Simulation summary

alpha-silicon nitride (space group P31c), neutral silicon-site vacancy (VSi) (site 2 of 2), 28-atom supercell, N-rich conditions; AM05 (remark: doubtful: it includes the strain energy of another functional's geometry); ΔE_f 9.2 eV
CdS2Zn (space group P3m1), neutral native zinc interstitial (Zn_i), 36-atom simulation cell, with respect to the elemental phases; r2SCAN (remark: doubtful); ΔE_f 2.5 eV